Compound & Space group & Theory & Remark & Highest-frequency Γ mode without LO–TO splitting [cm^-1] \\
\hline
Sc5InN6 & C2/m & PET-OMat-S (machine-learned potential) & without LO-TO splitting & 607 \\